Calculated properties

Q: What does optB88-vdW give for MnIr3Al2 (P-3m1)?
A: The density of electronic states g(E) within roughly 0.2 eV on either side of the Fermi level is 0.361 states/eV per atom, the near-E_F spin polarization is 83.33 % and the max. atomic spin moment m_s is 3.464 Bohr magnetons.

Task: estimate the r2SCAN result for the Ru2CoNi2Al3(11-20) surface (#160) (slab thickness = 4.1 Å).
Answer: density of electronic states g(E) within roughly 0.2 eV on either side of the Fermi level 0.557 states/eV per atom, near-E_F spin polarization -21.39 % and max. atomic spin moment m_s 2.138 Bohr magnetons

Task: estimate the MS1 result for a (11-20) film of PtAg3 (about 8 Å thick ({110} on the underlying cubic axes)) (remark: doubtful).
Answer: density of electronic states g(E) within roughly 0.2 eV on either side of the Fermi level 0.390 states/eV per atom

Q: What does r2SCAN give for the EuIr2Si2(100) surface (#139) (slab thickness = 8.1 Å)?
A: The density of electronic states g(E) within roughly 0.2 eV on either side of the Fermi level is 0.831 states/eV per atom, the near-E_F spin polarization is 53.27 % and the max. atomic spin moment m_s is 6.495 Bohr magnetons.

Task: estimate the BEEF-vdW result for the PtNi3(11-20) surface (#166) (slab thickness = 3.9 Å).
Answer: density of electronic states g(E) within roughly 0.2 eV on either side of the Fermi level 1.653 states/eV per atom, near-E_F spin polarization -71.90 % and max. atomic spin moment m_s 0.831 Bohr magnetons

Q: What does PBEsol+SOC give for GdScSi (#139)?
A: The density of electronic states g(E) within roughly 0.2 eV on either side of the Fermi level is 0.872 states/eV per atom, the max. atomic spin moment m_s is 6.946 Bohr magnetons and the largest single-atom μ_orb (magnitude) is 0.029 Bohr magnetons.

Task: estimate the PBEsol result for Ca2Rh (#140).
Answer: density of electronic states g(E) within roughly 0.2 eV on either side of the Fermi level 0.577 states/eV per atom, isotropic shear modulus μ (Hill approximation) 22.54 GPa, E_Hill 58.53 GPa, elastic constant C11 83.03 GPa, elastic constant C12 39.62 GPa and elastic constant C13 26.06 GPa

Q: What does r2SCAN give for the Pd3Sb2(010) surface (#72) (slab thickness = 10.9 Å)?
A: The density of electronic states g(E) within roughly 0.2 eV on either side of the Fermi level is 0.453 states/eV per atom.

Q: What does PBEsol give for CoNi2Zn (#123)?
A: The density of electronic states g(E) within roughly 0.2 eV on either side of the Fermi level is 0.878 states/eV per atom, the Fermi-surface average of v_F is 3.008 10⁵ m/s, the near-E_F spin polarization is -57.38 % and the max. atomic spin moment m_s is 1.682 Bohr magnetons.

Q: What does LDA give for the Co3PdNi2(110) surface (#123) (slab thickness = 7.1 Å)?
A: The density of electronic states g(E) within roughly 0.2 eV on either side of the Fermi level is 1.500 states/eV per atom, the near-E_F spin polarization is -81.48 % and the max. atomic spin moment m_s is 1.920 Bohr magnetons.

Task: estimate the HSE06 result for Sr2Cu (#140).
Answer: density of electronic states g(E) within roughly 0.2 eV on either side of the Fermi level 0.684 states/eV per atom

Q: What does r2SCAN give for a (10-10) surface slab of ScPtSn (about 8 Å thick, with palladium in place of the outermost platinum)?
A: The density of electronic states g(E) within roughly 0.2 eV on either side of the Fermi level is 0.764 states/eV per atom.

Task: estimate the r2SCAN result for the Co2AgSn4(10-11) surface (#166) (slab thickness = 3.6 Å) (remark: doubtful).
Answer: density of electronic states g(E) within roughly 0.2 eV on either side of the Fermi level 0.730 states/eV per atom

Q: What does optPBE-vdW give for the Ni2CuAl(110) surface (#47) (slab thickness = 8.2 Å)?
A: The density of electronic states g(E) within roughly 0.2 eV on either side of the Fermi level is 0.468 states/eV per atom.

Task: estimate the r2SCAN+rVV10 result for the RuCrO4(010) surface (#65) (slab thickness = 9.6 Å) (remark: doubtful).
Answer: density of electronic states g(E) within roughly 0.2 eV on either side of the Fermi level 0.429 states/eV per atom, near-E_F spin polarization 37.55 % and max. atomic spin moment m_s 2.075 Bohr magnetons

Q: What does HSE06 give for the Pt8In(100) surface (#139) (slab thickness = 16.8 Å)?
A: The density of electronic states g(E) within roughly 0.2 eV on either side of the Fermi level is 0.741 states/eV per atom.

Task: estimate the WC result for the RuIr(10-10) surface (#164) (slab thickness = 4.7 Å).
Answer: density of electronic states g(E) within roughly 0.2 eV on either side of the Fermi level 1.104 states/eV per atom

Q: What does r2SCAN+SOC give for the Pd6Ge2Sb(10-10) surface (#189) (slab thickness = 6.2 Å)?
A: The density of electronic states g(E) within roughly 0.2 eV on either side of the Fermi level is 0.311 states/eV per atom.

Q: What does r2SCAN+D3(BJ)-ATM give for the (001) surface of YPdAl (Pnma) (11.5 Å film)?
A: The density of electronic states g(E) within roughly 0.2 eV on either side of the Fermi level is 0.648 states/eV per atom.

Task: estimate the r2SCAN result for the CoNi2Ga6(10-10) surface (#164) (slab thickness = 6.9 Å) (remark: doubtful).
Answer: density of electronic states g(E) within roughly 0.2 eV on either side of the Fermi level 0.503 states/eV per atom

Q: What does r2SCAN give for the Pu2Ni2In(100) surface (#127) (slab thickness = 10.6 Å) (remark: not the ground state)?
A: The density of electronic states g(E) within roughly 0.2 eV on either side of the Fermi level is 1.286 states/eV per atom, the near-E_F spin polarization is 58.85 % and the max. atomic spin moment m_s is 5.352 Bohr magnetons.

Q: What does WC give for the Mg2Sn5(100) surface (#127) (slab thickness = 10.4 Å) (remark: doubtful)?
A: The density of electronic states g(E) within roughly 0.2 eV on either side of the Fermi level is 0.455 states/eV per atom.

Q: What does HISS+SOC give for the (010) surface of Y2IrNi (P21/m) (6.1 Å film)?
A: The density of electronic states g(E) within roughly 0.2 eV on either side of the Fermi level is 0.581 states/eV per atom.

Q: What does HISS give for the MoRh2(001) surface (#62) (slab thickness = 8.2 Å)?
A: The density of electronic states g(E) within roughly 0.2 eV on either side of the Fermi level is 0.463 states/eV per atom.